Calculated properties

DFT-PBEsol gives the band of the Hf-Cl stretch of Cl bonded to Hf (one mode per cell) at the reacting site after the step HfCl3* → HfCl2* + Cl* (earlier: HfCl4 dissociates at its bond to Cl) on clean monoclinic HfO₂(-111) surface (supercell cross-section 1.3 nm²) (remark: not checked against measurements; the product may have lower forms; less sure, as it couples to atoms that were held) an infrared intensity I⊥ (per cell, field perpendicular to the surface plane) of 50 km/mol.
PBEsol on rescaled r²SCAN geometries gives an isolated [001] nanowire with a diameter of 0.64 nm, made of ditantalum silicide (Ta₂Si) in I4/mcm (wire stoichiometry Ta₆Si₄, 10 atoms in the 1D unit cell) (remark: this method missed its lab check on elements' work functions; counted from a Fermi level inside its gap) a Φ of 3.91 eV.
HSE06 on r²SCAN+rVV10 geometries gives the SnSSe-on-ZrSe₂ bilayer, AbC BcA stacked, with the SnSSe layer ordered S-Sn-Se upward (stacking written from the bottom layer up, anion sites capitalized, lattice mismatch fully accommodated by strain) (remark: not checked against measurements) a computed band-gap energy of 0.88 eV.
rev-vdW-DF2 gives the elementary step *(CH₃)₂NNH₂ → *CH₃N(CH₂)NH₂ + *H on Ir(111) in the presence of 1.9 adsorbed MeCp per nm² (cell cross-section 1.61 nm^2) (remark: this method missed its lab check on clean surfaces' barriers; any barrier to entering the layer is left out) an ETS − E(gas-phase reactant) of -0.53 eV.
ωB97X-D3(BJ) predicts that the protolytic elimination of CH₄ from Ta(CH₃)Cl₂F₂ + HF to form TaCl₂F₃ in the gas phase has a Ta–C bond distance (reacting bond, first reactant) of 2.12 Å, a MBO(Ta–C) for the reacting bond in the first reactant of 1.10, a q(Ta) (Hirshfeld, reactant 1) of 0.75 e, a H–F interatomic distance for the bond undergoing reaction in the second reactant of 0.93 Å and a Mayer bond order of the second reactant's reacting hydrogen–fluorine bond of 0.97.
LC-ωPBE-D3(BJ)/SMD//B3LYP-D4 predicts that the silicon nitride wet-etch step in which aqueous F⁻ with NH₄⁺ breaks the Si-N bond of the model cluster Si(NHSiH₃)(NH₂)₂-NH₂ (1 M pre-complexed etchant, +3 explicit H2O, associative route) (remark: this method missed its lab check; ωB97M-V's Si-N barriers are far below those from measured etch rates) has a free energy of activation ΔG_act (25 °C, max. rise from reactants or any prior minimum) of 41.3 kJ mol⁻¹ and a common logarithm of the transition-state theory (TST) rate per bond per second with 1 molar pre-associated etchant at 25 °C of 5.6.
r²SCAN+rVV10 predicts that In_4/F-TiN(111) (full F layer on the next N sites) (most stable structure that is 3D or stands on the surface) (remark: an idealized termination) has a r_min(In-In) within the cluster of 2.75 Å, a minimum distance to surface F atoms of 2.61 Å, a qB(cluster) of 0.53 e, a Hirshfeld-partitioned net spin moment on the supported cluster of 0.5 μ_B and a metal–support adhesion energy of the whole cluster, with the free cluster held in its adsorbed shape (positive if bound) of 0.73 eV.
DFT-r2SCAN predicts that interstitial He at the Si core of the basal 90° Shockley partial in SiC in P63mc (4H polytype, Burgers vector 1/3⟨1-100⟩, line along ⟨11-20⟩, glide plane (0001), core structure: glide set, with the double-period reconstruction, one defect per 12.3 Å of line) has a distance between He and its closest neighboring atom at the core, charge 0 of 2.12 Å, a Löwdin charge on He at the dislocation core in charge state 0 of 0.09 e, a lowest-energy site to core center distance (q = 0) of 1.5 Å and a Voronoi excess volume, before segregation, of its most favourable core site at charge 0 of 5.0 %.
DFT-r2SCAN gives a Pd_Zn center in ordered ZnSe₀.₂₅S₀.₇₅ in P-43m (alloy with ordered site occupancies) a palladium Bader net charge at a total defect charge of 0 of 0.43 e, a palladium Bader net charge at a total defect charge of -1 of 0.23 e and a palladium Bader net charge at a total defect charge of -2 of -0.06 e.
r²SCAN+rVV10 on rev-vdW-DF2 geometries gives an ordered monolayer of the amine C6H7N (R-NH2 → RNH2*, R = phenyl) on clean monoclinic ZrO₂(001) (packing density 3.73 molecules/nm², 1 per supercell) (remark: this kind of calculation missed its lab check; such changes were mostly too negative; the surface may rebuild to a lower form) a coating-induced work function change Δφ from the vacuum level shift under flat-band conditions of -1.68 eV.
ωB97M-V/SMD//B3LYP-D4 predicts that the third transition state in the aqueous cleavage of the Ge-Si bond of Ge(OH)-Si at a corner of a ten-atom cage cut from silicon and capped with H, as on a (111) face, with Si elsewhere (a cluster model of SiGe) by OH⁻ (3 further explicit waters, etchant at 1 mol/L, associative path; at this point: H transfer) has an IAO atomic charge at the Ge centre of 0.86 e and an IAO charge on the leaving Si of -0.03 e.
LAK + Landauer transport predicts that tungsten at the (001) twist boundary (Σ5) of fcc rhodium (taking the place of rhodium atoms, 2.77 solute atoms per square nanometre) (remark: the same calculation in r2SCAN missed its lab check on pure metals' clean boundaries; the solute changed the boundary's structure; may not be converged) has an impurity-induced excess boundary resistance (resistance × area) of 0.099 fΩ m², an AR of 0.474 fΩ m², a mean electron reflection probability of 53.2 % and a Landauer conductance per unit area of 1.122 ×10¹⁵ S/m².
r²SCAN+rVV10 predicts that the etch step (*O)SiF3 + FNO(g) → *ONO + SiF4(g) (FNO breaking the last Si-O back bond; once the site has reacted with 2 HF) on a-SiO₂ with F at an areal density of 4.1 × 10¹⁴ cm⁻² (initial coordination shell of the reacting Si: 3 F at 1.56, 1.57 and 1.57 Å plus 1 O at 1.60 Å, scissile bond 1.60 Å, supercell area 1.45 nm²) (remark: one patch of a glass that a learned potential made; one site of one small amorphous model; the surface is metastable, as it has a lower form) has a ZPE correction to Ea (adsorbed state → TS) of 0.02 eV, a change in zero-point energy from the separated reactants to the transition state of 0.05 eV, a ZPE(adsorbed reactant state) − ZPE(separated reactants) of 0.03 eV and a change in zero-point energy from isolated reactants to isolated products of 0.01 eV.
r²SCAN ΔSCF on r²SCAN+rVV10 geometries gives a C atom (bonded to 3 H and C) of intact adsorbed EtSH on clean Cu(100) (θ = 0.99 nm⁻²) (remark: not checked against measurements; the hole is probably overscreened in this small cell) a core-level C 1s binding-energy shift (relative to C bonded to 3 H and C in gaseous EtSH, after adding the adsorbate-free surface's work function) of -0.71 eV and a final-state (screening) part of the C 1s shift (relative to C bonded to 3 H and C in gaseous EtSH, after adding the adsorbate-free surface's work function) of -1.90 eV.
r²SCAN on HSE06 geometries gives the N_O-Al_In associate in bixbyite indium sesquioxide (charge +2, spin 1/2, on the In site with 6 O at a mean 2.19 Å, about C1 symmetry, nucleus: Al with 4 O at 1.85 to 1.96 Å and 1 N at 1.91 Å, part of the defect, 1.91 Å from the atom with the most spin) (remark: the isotropic part lacks core polarization) an isotropic ²⁷Al HFCC of -23.0 MHz and a b(²⁷Al) = (A∥ − A_iso)/2 of 1.29 MHz.
LC-ωPBE-D3(BJ)/SMD//B3LYP-D4 with no outer waters and a literature proton hydration energy predicts that the aqueous equilibrium [B(C2H4NO2)(OH)2] + H2O ⇌ [B(C2H4NO2)(OH)3]⁻ + H⁺ (ligand, in any protonation state: glycinate) (remark: the same calculation in ωB97M-V/SMD missed its lab check; the method's mean absolute error on like measurements is 4.1 log units) has a −log₁₀ Ka (T = 25 °C) of 14.2.
RPBE ΔSCF on r²SCAN+rVV10 geometries gives a C atom (in C3H9Si; bonded to 3 H and Si; one of 3 alike) of reacted SiMe3Cl (split into C3H9Si (on O) and Cl (on W)) on 0.5 ML O(3-fold hollow)/W(110)-(2×1) (θ = 0.88 nm⁻²) (remark: its lab check passed, but had no case like this; other products may be lower) a C 1s core-level binding energy relative to EF (calibrated against one experimental peak) of 284.23 eV.
DFT-HSE06 gives the Si_Al-B_Al associate in wurtzite aluminium nitride (charge 0, spin 1/2, about C1 symmetry, nucleus: Si with 4 N at 1.69 to 1.80 Å, part of the defect, 3.78 Å from the atom with the most spin) (remark: the isotropic part lacks core polarization) a ²⁹Si principal hyperfine coupling constant (smallest in magnitude) of -0.10 MHz, an intermediate-magnitude principal value of the ²⁹Si hyperfine tensor of 0.27 MHz and a ²⁹Si principal hyperfine coupling constant of largest magnitude of 0.44 MHz.
ωB97M-V//ωB97X-D3(BJ) gives gaseous YCl2(OtBu) (name: (tert-butoxo)dichloroyttrium) (remark: not checked against measurements) an ionisation energy (vertical) of 10.13 eV, an adiabatic ionisation energy of 9.30 eV, a vertical electron affinity (VEA) of 0.84 eV, an electron affinity (adiabatic) of 1.00 eV and a VDE (anion) of 1.21 eV.
RPBE at r²SCAN's lattice predicts that the N_O-Li_Ga associate in monoclinic gallia (charge +3, at a 4-fold site of Ga and a 3-fold site of O, C1 symmetry, local vibrational mode: the 2nd highest of 3, mainly a stretch of O-N) (remark: its lab check passed, but had no case like this) has a harmonic wavenumber of 1217 cm-1.
r²SCAN molecular dynamics predicts that the Sb knock-on in aluminium antimonide (AlSb) in F-43m (144-atom simulation box at 0 K, one trajectory at recoil energy 17.2 eV, 4 bonded Al neighbours, knock-on along [-0.2 -1 -0.57] at 29° to the direction towards one of them, Al atom 2.3 Å forward along the recoil axis and 1.3 Å off it) has a recoil atom displacement after 7.33 fs of 0.38 Å, a recoil atom displacement after 11.77 fs of 0.60 Å, a recoil atom displacement after 16.43 fs of 0.82 Å, a recoil atom displacement after 24.08 fs of 1.15 Å, a recoil atom displacement after 35.33 fs of 1.57 Å and a recoil atom displacement after 50.31 fs of 2.07 Å.
DFT-r2SCAN predicts that the O_S-F_S associate in 2H-molybdenum(IV) sulfide in P6₃/mmc (2H polytype, at the measured lattice, charge -1, atom: Mo with 1 O at 2.06 Å, 1 F at 2.14 Å and 4 S at 2.38 to 2.41 Å, 2.1 Å from the defect) has a net Bader charge on Mo in the ground state of 1.45 e and a shift in the QTAIM atomic charge of Mo from its value in the defect-free crystal of 0.19 e.
r²SCAN+rVV10 with HSE06 band edges predicts that Ca on Sb's site in orthorhombic Sb2Se3 in Pnma (on the 4c site with 6 Se neighbours at a mean 2.95 Å) (remark: this method missed its lab check) has a max. stable charge state q of 1 e and a lowest stable net charge of -1 e.
PBEsol on r²SCAN+rVV10 geometries predicts that anatase TiO2 with 1 La for Ti and 1 V for Ti in 16 formula units (lowest arrangement found, stress-free, space group P1, the ideal anatase cell's axes a ≤ b) (remark: this method missed its lab check) has an optical dielectric constant ε_opt (E ∥ a) of 6.60, an ε^∞_bb of 6.37 and an ε^∞_cc of 6.10.